We ran r2SCAN-D4//ωB97X-D3(BJ) on gaseous TeBr3 (name: tellurium tribromide) (remark: not checked against measurements) and found that its VIE is 8.59 eV, its first adiabatic ionization energy is 7.70 eV, its EA (vertical) is 2.77 eV, its AEA is 3.59 eV and its anion VDE is 3.62 eV. We ran B2GP-PLYP-D3(BJ)//ωB97X-D3(BJ) on gaseous NCl3 (name: nitrogen trichloride) and found that its VIE is 10.36 eV. We ran CCSD(T)//ωB97X-D3(BJ) on gaseous AlH(vinyl) (name: hydrido(vinyl)aluminium) (remark: not checked against measurements) and found that its VIE is 7.44 eV, its first adiabatic ionization energy is 6.65 eV, its EA (vertical) is 0.73 eV, its AEA is 1.13 eV and its anion VDE is 1.44 eV. When gaseous RuF2(CO)2 (name: dicarbonyldifluororuthenium) is calculated with PBE0-D3(BJ)//ωB97X-D3(BJ) (remark: not checked against measurements; a ground state's spin is unsure), the VIE is 10.04 eV, the first adiabatic ionization energy is 9.15 eV, the EA (vertical) is 1.84 eV and the AEA is 3.29 eV. When gaseous MoH5 (name: molybdenum pentahydride) is calculated with PBE0-D3(BJ)//ωB97X-D3(BJ) (remark: not checked against measurements), the VIE is 9.04 eV, the adiabatic ionization potential with rearrangement of the cation is 7.45 eV, the EA (vertical) is 0.86 eV, the AEA is 1.49 eV and the anion VDE is 2.53 eV. We ran PBE0-D3(BJ)//ωB97X-D3(BJ) on gaseous TiCl2(NEtMe) (name: dichloro(ethylmethylamido)titanium) (remark: not checked against measurements) and found that its VIE is 7.70 eV, its adiabatic ionization potential with rearrangement of the cation is 7.31 eV, its EA (vertical) is 0.78 eV, its AEA is 1.22 eV and its anion VDE is 1.73 eV. When gaseous InBr3(PMe3) (name: tribromo(trimethylphosphine)indium) is calculated with r2SCAN-D4//ωB97X-D3(BJ) (remark: not checked against measurements), the VIE is 8.83 eV, the first adiabatic ionization energy (cation fragmented but still loosely held together) is 8.53 eV, the AEA is 1.55 eV and the anion VDE is 2.63 eV. We ran B2GP-PLYP-D3(BJ)//ωB97X-D3(BJ) on gaseous Mo(NCMe) (name: (acetonitrile)molybdenum) (remark: not checked against measurements) and found that its VIE is 7.12 eV, its adiabatic ionization potential with rearrangement of the cation is 5.51 eV and its EA (vertical) is 0.55 eV.